Simulation summary

Q: What does r2SCAN+rVV10 give for Na2MoO4 (sodium molybdate) (Pnma, orthorhombic)?
A: The calculated smallest direct band-gap energy Eg,dir is 4.90 eV.
Measurements on Na2MoO4 (Fd-3m) find an optical gap of 4.57 eV (absorption edge from [F(R)hv]^2 plot, UV-Vis diffuse reflectance).

Task: estimate the DFT-LDA result for the (110) YPd4HgCd surface (Cmmm, orthorhombic).
Answer: surface formation energy 1.60 J/m²